Calculated properties

[HSE06 + one-dimensional multiphonon theory] ZnO, P_O defect, net spin 0 μB at charge +7 and 1 μB at charge +6 (remark: it has rearranged away from the named sites; the same atoms are lower as another defect; an unsure charge correction; one vibration describes it poorly; from an extrapolated curve; other routes probably dominate; such values missed their lab check badly, and real capture can be far faster): σn (direct multiphonon, 300 K, q = +7) = 7.5e-17 cm², σn (direct multiphonon, 150 K, q = +7) = 1.4e-17 cm², σn (direct multiphonon, 450 K, q = +7) = 4.3e-16 cm², direct multiphonon rate coefficient for electron capture at T = 300 K into the defect with initial charge q = +7 = 1.8e-09 cm³/s, Ea of the electron capture cross section around 300 K, defect initially in charge state +7 = 0.10 eV
[r2SCAN + one-dimensional multiphonon theory with HSE06 coupling] Si, Sb_Si–Si_i center, net spin 0 μB at charge +3 and 1 μB at charge +2, in a metastable form at charge +2 (remark: the pair isn't bound at some charges; the carrier changes its orbital on the way; such values missed their lab check badly, and real capture can be far faster): direct nonradiative multiphonon hole capture cross section at T = 300 K, initial charge state +2 = 1.8e-19 cm²